DFT results

Compound; Space group; System; Method; Result
monoclinic WMoSSe3; P21/m; two-dimensional (2D) nanosheet, N = 2 layers; r2SCAN+D3(BJ)-ATM; electron affinity (EA) 3.73 eV
Mg4PdAl; I422; (100) surface, 16.8 Å film; DFT-r2SCAN; near-Fermi-level density of states (DOS, window half-width ≈ 0.2 eV) 0.423 states/eV per atom
δ′-niobium nitride; P63/mmc; H_N, 1 in every 18 substituted; DFT-PBEsol; near-Fermi-level density of states (DOS, window half-width ≈ 0.4 eV) 0.302 states/eV per atom
trigonal SnPt4Se10; P-3m1; Bi_Sn, 1 in every 4 substituted; optPBE-vdW; near-Fermi-level density of states (DOS, window half-width ≈ 0.4 eV) 0.231 states/eV per atom